Calculated properties

- 2H-AlN, substitutional Hf impurity at the Al site adjacent to a substitutional C impurity at the N site, charge 0, atom: Al with 3 N at 1.90 to 1.91 Å and 1 C at 1.92 Å, 1.9 Å from the defect: r2SCAN ground-state partial charge on aluminum from Bader analysis 2.37 e, change in Al Bader charge relative to the perfect crystal -0.03 e
- beta-Ga$_{2}$O$_{3}$, substitutional Ca impurity at the Ga site adjacent to a substitutional Al impurity at the Ga site, charge -1, on the Ga site with 6 O at 1.94 to 2.07 Å, atom: Al with 6 O at 1.82 to 2.00 Å, part of the defect: r2SCAN ground-state partial charge on aluminum from Bader analysis 2.53 e